Calculated properties

Pnma Sb2S3(100) on R-3m CaCN2(01-12); r2SCAN+rVV10 with HSE06 band edges; valence-band offset (Sb2S3 minus CaCN2): 0.342 eV; conduction-band offset (Sb2S3 minus CaCN2): -2.73 eV
Fm-3m NaF(100) on F-43m GaAs(110); r2SCAN+rVV10 with HSE06 band edges; valence-band offset (NaF minus GaAs): -4.95 eV; conduction-band offset (NaF minus GaAs): 2.58 eV
P4/nmm SrTiN2(001) on P213 ZrOS(100); r2SCAN+rVV10 with HSE06 band edges; valence-band offset (SrTiN2 minus ZrOS): 0.485 eV; conduction-band offset (SrTiN2 minus ZrOS): -1.08 eV
RuP2(010) (Pnnm)/SiO2(001) (P41212) junction, fit 2; r2SCAN+rVV10; shortest nearest-neighbour distance across the interface: 1.54 Å
P-3m1 ZrS2(0001) on P21/c LaTaO4(011); r2SCAN+rVV10; interface separation energy: 0.484 J m-2; shortest nearest-neighbour distance across the interface: 2.02 Å; interface dipole potential step ΔV: 0.386 eV
Tc3Ru gate on amorphous HfO2; r²SCAN (remark: a learned potential made the glass); separated-electrode WF: 4.27 eV; rigid work of separation: 2.52 J m-2
MgH2(101) (P42/mnm) with a CsS(010) (Immm) overlayer, fit 2; r2SCAN+rVV10 with HSE06 band edges; valence-band offset (CsS minus MgH2): 1.45 eV; conduction-band offset (CsS minus MgH2): -0.723 eV
TiSi on Si(001), with segregated Ge; r2SCAN with HSE06 band edges (remark: this method failed a lab check: a barrier's change on adding atoms); ΦBn: 0.473 eV; ΦBp: 0.646 eV
PtS2(0001) (P-3m1)/CaSe(100) (Fm-3m) junction; r2SCAN+rVV10; interface separation energy: 0.353 J m-2; shortest nearest-neighbour distance across the interface: 3.36 Å; interface dipole potential step ΔV: 0.449 eV
MoSe2(0001) (P63/mmc)/BeS(110) (F-43m) junction, fit 2; r2SCAN+rVV10; interface separation energy: 0.234 J m-2; shortest nearest-neighbour distance across the interface: 3.46 Å; interface dipole potential step ΔV: 0.0431 eV
BiScO3/KxAg1−xTaO3 (x = 0.5) on a (001) K0.5Ag0.5TaO3 substrate; a dielectric-dependent hybrid+SOC (remark: this method failed a lab check: barrier for electrons); conduction-band offset (K0.5Ag0.5TaO3 minus BiScO3): -0.695 eV
BaTiO3(010) (Amm2)/RuSi(110) (P213) junction; r2SCAN+rVV10; interface separation energy: 1.77 J m-2; shortest nearest-neighbour distance across the interface: 1.66 Å; interface dipole potential step ΔV: -1.44 eV
LaGa2(0001) (P6/mmm)/GaSe(0001) (P63/mmc) junction, fit 2; r2SCAN+rVV10 (remark: this method failed a lab check: work of separation); interface separation energy: 1.54 J m-2
WSSe/WSeTe van der Waals heterostructure; r2SCAN+rVV10; interlayer binding energy: 17.9 meV/Å^2; van der Waals gap: 3.78 Å; potential step due to the interface dipole: 0.0220 eV
BaO2(001) (I4/mmm) with a ScAlN2(010) (Pmc21) [wurtzite (10-10)] overlayer; r2SCAN+rVV10 with HSE06 band edges; valence-band offset (ScAlN2 minus BaO2): 1.13 eV; conduction-band offset (ScAlN2 minus BaO2): 1.49 eV
ZnSe/MgS on a (001) ZnS0.75Se0.25 substrate; HSE06+SOC; conduction-band offset (MgS minus ZnSe): 0.412 eV; valence-band offset (ZnSe minus MgS): 1.80 eV; computed band gap of ZnSe: 2.33 eV; computed band gap of MgS: 4.54 eV
GaSb/InAs1−xSbx (x = 0.125) on a (110) GaSb substrate; HSE06+SOC; conduction-band offset (InAs0.875Sb0.125 minus GaSb): -0.884 eV; valence-band offset (GaSb minus InAs0.875Sb0.125): 0.438 eV; computed band gap of GaSb: 0.593 eV; computed band gap of InAs0.875Sb0.125: 0.147 eV
Co(0001)–corundum-structured In2O3(01−12) interface; r2SCAN+rVV10 (remark: this method failed a lab check: a work of adhesion's change between two substrates); work of interfacial separation per unit area: 2.04 J m-2; adhesion work (no more than twice the surface energy of the metal): 2.04 J m-2; Young contact angle θY: 102 degrees
KBr(100) (Fm-3m)/CdS(10-10) (P63mc) junction; r2SCAN+rVV10; interface separation energy: 0.313 J m-2; shortest nearest-neighbour distance across the interface: 2.85 Å; interface dipole potential step ΔV: -1.53 eV
Nb(100) (Im-3m)/BaTe(100) (Fm-3m) junction; r2SCAN+rVV10 (remark: this method failed a lab check: work of separation); interface separation energy: 1.05 J m-2
Fm-3m Cu(110) on P-43m Cu3TaS4(110), fit 3; r2SCAN+rVV10; shortest nearest-neighbour distance across the interface: 2.25 Å; interface dipole potential step ΔV: -1.25 eV
MgSiN2(010) (Pna21)/Rb2S(111) (Fm-3m) junction; r2SCAN+rVV10; interface separation energy: 0.506 J m-2; shortest nearest-neighbour distance across the interface: 2.45 Å; interface dipole potential step ΔV: 2.48 eV
Mn in Al at 600 K; r²SCAN; free energy of grain boundary segregation: -0.087 eV; solute segregation energy at the strongest trapping site: -0.162 eV; change in crystal volume due to one solute atom: -4.15 Å3
GeH on SiH; r2SCAN+rVV10 with HSE06 band edges; conduction-band offset (GeH minus SiH): -0.510 eV
In0.5Ga0.5Sb/In0.0625Al0.625Ga0.3125Sb on In0.25Al0.75Sb(001); HSE06+SOC; conduction-band offset (In0.0625Al0.625Ga0.3125Sb minus In0.5Ga0.5Sb): 0.645 eV; valence-band offset (In0.5Ga0.5Sb minus In0.0625Al0.625Ga0.3125Sb): 0.276 eV; computed band gap of In0.5Ga0.5Sb: 0.271 eV; computed band gap of In0.0625Al0.625Ga0.3125Sb: 1.19 eV
MoxW1−xTe2 (x = 0.25)/In2Se3-oct van der Waals heterostructure; HSE06 with r2SCAN's spin-orbit shift (remark: unreliable, as it has next to no gap); computed band gap of In2Se3-oct: 1.50 eV; computed band gap of Mo0.25W0.75Te2: 1.22 eV
Cu2HgSiTe4(110) (I-42m) with a SrF2(111) (Fm-3m) overlayer; r2SCAN+rVV10 with HSE06 band edges; valence-band offset (SrF2 minus Cu2HgSiTe4): -5.11 eV; conduction-band offset (SrF2 minus Cu2HgSiTe4): 3.27 eV
CuInSe2(101) (I-42d) with a Na3Sb(10-11) (P63/mmc) overlayer; r2SCAN+rVV10 with HSE06 band edges; valence-band offset (Na3Sb minus CuInSe2): 0.162 eV; conduction-band offset (Na3Sb minus CuInSe2): 0.309 eV
SnS/WSe2 van der Waals heterostructure; HSE06 with r2SCAN's spin-orbit shift; computed band gap of WSe2: 1.72 eV; computed band gap of SnS: 2.13 eV
ZrO2(100) (Pca21) covered by AlTi4N3(0001) (P63/mmc), fit 4; r2SCAN+rVV10 with HSE06 band edges (remark: this method failed a lab check: a barrier's change between two metals on one substrate); ΦBn: 0.887 eV; ΦBp: 4.61 eV
InSe on PtO2; r2SCAN+rVV10 with HSE06 band edges (remark: this method failed a lab check: barrier for holes); valence-band offset (PtO2 minus InSe): -1.68 eV
Si(100) (Fd-3m) with a CaH2(011) (Pnma) overlayer; r2SCAN+rVV10 with HSE06 band edges; valence-band offset (CaH2 minus Si): -1.69 eV; conduction-band offset (CaH2 minus Si): 1.32 eV